Simulation summary

With LDA, we obtain for cubic C4Ta3Zr in Pm-3m (remark: doubtful: it includes the strain energy of another functional's geometry) an excess enthalpy over a mechanical mixture of Fm-3m TaC and Fm-3m ZrC of -6.401 meV atom⁻¹.